Simulation summary

- (101) face of α-cristobalite (SiO2) bearing 4.9 single silanols (≡Si–OH) per square nanometre, reaction O-SiH2(NHtBu)* + iPrOH → O-SiH2(OiPr)* + tBuNH2 (co-reactant's ligand exchange; following O-H* + SiH2(NHtBu)2 → O-SiH2(NHtBu)* + tBuNH2; the grafted Si is bonded to one O of the surface), 1.63 nm² cell: HSE06-D3(BJ)//r2SCAN+rVV10 with a ωB97M-V cluster correction (remark: r2SCAN+rVV10 missed its lab check on barriers; a higher saddle may lie on the way; the by-product is still bonded) ΔE‡_rev (adsorbed products → TS) 0.24 eV
- clean β-Si3N4(0001) surface, C atom (bonded to F and 2 C, and to N of the surface) of intact adsorbed hexafluorobutadiene, coverage 0.67 per nm²: r2SCAN ΔSCF on r2SCAN+rVV10 geometries (remark: not checked against measurements; the surface is metastable, as it has a lower form; at best metastable, as a reacted form is lower) C 1s ΔBE relative to C bonded to 2 C and F in the isolated gas-phase C4F6 molecule 0.69 eV, initial-state part of the C 1s shift (relative to C bonded to 2 C and F in gaseous C4F6) 2.18 eV, final-state (screening) part of the C 1s shift (relative to C bonded to 2 C and F in gaseous C4F6) -1.49 eV
- hydroxyl-terminated monoclinic HfO2(-111) with 2.3 terminal and 2.3 bridged OH per nm², band of the bend of OH bonded to Hf and Ru (mixed with the antisymmetric Ru-C stretch of CH bonded to two C and Ru; the lower in wavenumber of 2 such; one mode per cell) at the reacting site after the step O-H* + Ru(EtCp)(dmpd) → O-Ru(EtCp)* + Hdmpd (dmpd = 2,4-dimethylpentadienyl), 1.3 nm² cell: r2SCAN+rVV10 (remark: not checked against measurements; the product may have lower forms) infrared intensity per cell for polarization perpendicular to the surface 8.8 km/mol
- decomposition (CH3)2NNH2* → N(CH3)2* + NH2* at 1.9 (EtCp) nm⁻² precoverage on Rh(111), 1.57 nm² cell: rev-vdW-DF2 (remark: this method missed its lab check on clean surfaces' barriers; the clean surface's cell may differ in width) ETS(covered) − ETS(clean), both relative to the gas phase 0.44 eV
- amorphous Al2O3 surface with F at an areal density of 7.2 atoms/nm², surface Al atom (bonded to 2 F and 2 O, and to F of the adsorbate; 1.0 Å below the adsorbate-free surface's top heavy atom) beside reacted F2 (split into 2 × F (on Al)), coverage 0.90 per nm²: r2SCAN on r2SCAN+rVV10 geometries (remark: one small patch, and a learned potential made the glass; the surface is metastable, as it has a lower form; other products may be lower) ground-state partial charge on Al from Bader analysis 2.52 e, Al Bader charge (core-hole state, incl. hole charge) 2.99 e
- MoO2F2* → MoOF2* + O* on Mo(110) precovered with 7.1 CH3/nm², 1.12 nm² cell: rev-vdW-DF2 breaking Mo-O bond distance at the TS 2.67 Å, rigid-slab imaginary frequency at the first-order saddle point, given as a positive number 103 cm-1, net adsorbate charge at the transition state from Bader analysis -2.20 e, zero-point energy contribution to the forward activation barrier -0.03 eV